Calculated properties

GGA-PBE gives monoclinic Bi2ZrWO8 (C2, monoclinic) (-1.2% (010) biaxial strain) (remark: doubtful) a conduction-band effective mass of 0.85 m_e.

GLLB-SC gives monoclinic PbGeBr4 (C2/m, monoclinic) (in the PbGeCl4 lattice) (remark: doubtful) a conduction-band effective mass of 0.41 m_e.